First-principles data

According to PBEsol ΔSCF on r2SCAN+rVV10 geometries, a surface Al atom (bonded to 3 O and Cl, and to N of the adsorbate; 1.9 Å below the adsorbate-free surface's top heavy atom) beside the adsorbed product of the step O-H* + SiH2(NEt2)2 → O-SiH2(NEt2)* + HNEt2 on chlorinated α-Al2O3(0001) surface with 5.1 nm⁻² terminal Cl and 5.1 nm⁻² bridging OH (adsorbed at an areal density of 0.73/nm²) (remark: its lab check passed, but had no case like this; the product may have lower forms) has an Al 2p3/2 binding energy shift relative to the substrate peak of -0.24 eV.